ferroelastic tripotassium sodium diselenate by r2SCAN meta-GGA → shear modulus of elasticity 21 GPa, Young's modulus of elasticity 52 GPa